Simulation summary

r2SCAN predicts that substitutional iron on the yttrium site in cubic yttrium(III) oxide (Ia-3, No. 206) (Wyckoff 8a site, 6-fold coordinated by O, mean neighbour distance 2.28 Å) has a Fe–O nearest-neighbour bond length for charge +1 of 1.92 Å, a distance of the Fe atom from the lattice site, charge +1 of 0.00 Å, a Fe–O nearest-neighbour bond length for charge 0 of 2.13 Å, a distance of the Fe atom from the lattice site, charge 0 of 0.00 Å, a Fe–O nearest-neighbour bond length for charge -2 of 1.96 Å and a distance of the Fe atom from the lattice site, charge -2 of 1.01 Å.

r2SCAN predicts that substitutional iron on the niobium site in rhombohedral lithium metaniobate (R3c, No. 161) (remark: this charge state isn't settled) has a Fe–O nearest-neighbour bond length for charge +6 of 1.71 Å, a distance of the Fe atom from the lattice site, charge +6 of 0.82 Å, a Fe–O nearest-neighbour bond length for charge -4 of 1.96 Å, a distance of the Fe atom from the lattice site, charge -4 of 0.08 Å, a Fe–O nearest-neighbour bond length for charge -5 of 1.95 Å and a distance of the Fe atom from the lattice site, charge -5 of 0.08 Å.

r2SCAN predicts that interstitial iron in orthorhombic zirconium oxide (Pca2_1, No. 29) has a Fe–O nearest-neighbour bond length for charge +5 of 1.80 Å, a Fe–O nearest-neighbour bond length for charge +4 of 1.82 Å, a Fe–O nearest-neighbour bond length for charge +3 of 1.84 Å, a Fe–O nearest-neighbour bond length for charge +1 of 1.91 Å, a Fe–O nearest-neighbour bond length for charge -1 of 1.94 Å and a Fe–O nearest-neighbour bond length for charge -2 of 1.89 Å.

r2SCAN predicts that substitutional iron on the titanium site in rutile (titanium(IV) oxide) has a Fe–O nearest-neighbour bond length for charge +3 of 1.75 Å, a distance of the Fe atom from the lattice site, charge +3 of 0.23 Å, a Fe–O nearest-neighbour bond length for charge -2 of 2.01 Å and a distance of the Fe atom from the lattice site, charge -2 of 0.00 Å.